r²SCAN with HSE06 band edges gives Pb substituting for Al (Pb_Al) in YAG (yttrium aluminium garnet) (site 16a, first coordination shell 6 × O, average site–O distance 1.92 Å) (remark: such peaks were too low in GaN; this method missed its lab check on levels) an emission peak energy for radiative hole capture in charge state -1 of 2.46 eV.
r²SCAN with HSE06 band edges gives N on O's site in B-Nb2O5 in C2/c (on the 8f site with 2 Nb neighbours at a mean 1.94 Å) (remark: such peaks were too low in GaN; this method missed its lab check on levels) an emission peak energy for radiative electron capture in charge state 0 of 1.35 eV.
r²SCAN with HSE06 band edges + a polaron self-interaction correction gives Br substituting for O (Br_O) in ordered Hf0.5Zr0.5O2 in P2_1 (chemically ordered alloy, host site 2a with 2 Zr/1 Hf/1 O coordination, d_avg = 2.21 Å) (remark: such peaks were too low in GaN; this method missed its lab check on levels) an emission peak energy for radiative hole capture in charge state 0 of 4.08 eV.
r²SCAN+rVV10 with HSE06 band edges gives Pd on Mo's site in 2H-MoTe2 in P63/mmc (remark: such peaks were too low in GaN) an emission peak energy for radiative electron capture in charge state +1 of 0.53 eV.
r²SCAN with HSE06 band edges gives Rh substituting for Ta (Rh_Ta) in Ta3N5 (tritantalum pentanitride) in Cmcm (8f Wyckoff site, 6 N neighbours, mean distance 2.09 Å) (remark: such peaks were too low in GaN) an emission peak energy for radiative hole capture in charge state -2 of 0.85 eV.
r²SCAN with HSE06 band edges predicts that a Co interstitial (Co_i) in ordered In0.25Al0.75As in P-43m (ordered alloy) (remark: a lower state may be missing; such peaks were too low in GaN) has an emission peak energy for radiative hole capture in charge state 0 of 1.17 eV.
r²SCAN+rVV10 with HSE06 band edges gives a Fe interstitial (Fe_i) in ordered AlSb0.75As0.25 in P-43m (ordered alloy) (remark: a lower state may be missing; such peaks were too low in GaN) an emission peak energy for radiative hole capture in charge state 0 of 0.96 eV.
r²SCAN with HSE06 band edges + a polaron self-interaction correction predicts that Cd substituting for Hf (Cd_Hf) in HfSiO4 (hafnium(IV) silicate) in I4_1/amd (remark: a charge may not be stable; such peaks were too low in GaN) has an emission peak energy for radiative electron capture in charge state -1 of 4.64 eV.
r²SCAN with HSE06 band edges predicts that vanadium substituting for Ga in ordered Ga0.25Al0.75P in P-43m (ordered alloy) (remark: such peaks were too low in GaN; this method missed its lab check on levels) has an emission peak energy for radiative electron capture in charge state +1 of 1.81 eV.
r²SCAN with HSE06 band edges + a polaron self-interaction correction predicts that Ba substituting for Al (Ba_Al) in Al7BN8 in Cm (ordered alloy, Wyckoff position 4b, coordinated by 4 N at an average distance of 1.90 Å) (remark: a lower state may be missing; such peaks were too low in GaN; this method missed its lab check on levels) has an emission peak energy for radiative electron capture in charge state 0 of 2.56 eV.
r²SCAN with HSE06 band edges predicts that Au on Zr's site in ZrSiO4 in I41/amd (remark: such peaks were too low in GaN) has an emission peak energy for radiative electron capture in charge state -1 of 2.58 eV.
r²SCAN with HSE06 band edges gives Pt substituting for Ti (Pt_Ti) in tetragonal lead(II) titanate in P4mm (remark: such peaks were too low in GaN) an emission peak energy for radiative hole capture in charge state -2 of 0.62 eV.
r²SCAN with HSE06 band edges gives Bi on Ta's site in ferroelectric LiTaO3 in R3c (remark: such peaks were too low in GaN) an emission peak energy for radiative hole capture in charge state -2 of 1.92 eV.
r²SCAN with HSE06 band edges predicts that Pt on Ga's site in Ga3AlP4 in P-43m (an ordered alloy) (remark: such peaks were too low in GaN) has an emission peak energy for radiative hole capture in charge state -1 of 0.95 eV.
r²SCAN with HSE06 band edges predicts that Sn substituting for Al (Sn_Al) in magnesium aluminium oxide spinel in Fd-3m (remark: such peaks were too low in GaN; this method missed its lab check on levels) has an emission peak energy for radiative hole capture in charge state -1 of 3.73 eV.
r²SCAN+rVV10 with HSE06 band edges predicts that a Pd interstitial (Pd_i) in ordered In0.75Al0.25As in P-43m (ordered alloy) (remark: a lower state may be missing; such peaks were too low in GaN) has an emission peak energy for radiative electron capture in charge state +1 of 0.70 eV.
r²SCAN with HSE06 band edges gives Pd on Ga's site in GaAl7N8 in Cm (an ordered alloy) (remark: such peaks were too low in GaN) an emission peak energy for radiative hole capture in charge state -1 of 2.25 eV.
r²SCAN+rVV10 with HSE06 band edges predicts that Cu on Ge's site in Ge4SeS3 in P-1 (an ordered alloy, on the 2i site with 2 S + 1 Se neighbours at a mean 2.48 Å) (remark: such peaks were too low in GaN; this method missed its lab check on levels) has an emission peak energy for radiative hole capture in charge state -3 of 0.83 eV.
r²SCAN+rVV10 with HSE06 band edges gives a Pd interstitial (Pd_i) in ordered Mg0.5Zn0.5Se in P-4m2 (ordered alloy) (remark: a lower state may be missing; such peaks were too low in GaN) an emission peak energy for radiative electron capture in charge state +1 of 1.31 eV.
r²SCAN+rVV10 with HSE06 band edges gives F substituting for Te (F_Te) in ordered Mg0.75Cd0.25Te in P-43m (ordered alloy) (remark: such peaks were too low in GaN; this method missed its lab check on levels) an emission peak energy for radiative hole capture in charge state -1 of 0.92 eV.
r²SCAN with HSE06 band edges predicts that a Pt interstitial (Pt_i) in GaP (gallium monophosphide) (remark: a lower state may be missing; such peaks were too low in GaN) has an emission peak energy for radiative electron capture in charge state +1 of 1.59 eV.
r²SCAN with HSE06 band edges + a polaron self-interaction correction gives Sc substituting for Ge (Sc_Ge) in alpha-quartz germanium(IV) oxide (remark: such peaks were too low in GaN; this method missed its lab check on levels) an emission peak energy for radiative electron capture in charge state 0 of 1.70 eV.
r²SCAN with HSE06 band edges predicts that Rh substituting for Zr (Rh_Zr) in Pb2ZrTiO6 (lead zirconate titanate 50/50) in R3m (remark: such peaks were too low in GaN) has an emission peak energy for radiative hole capture in charge state -5 of 2.02 eV.
r²SCAN with HSE06 band edges + a polaron self-interaction correction gives Li substituting for Sr (Li_Sr) in orthorhombic strontium bismuth tantalum oxide in Cmc2_1 (remark: a charge may not be stable; such peaks were too low in GaN; this method missed its lab check on levels) an emission peak energy for radiative electron capture in charge state 0 of 1.67 eV.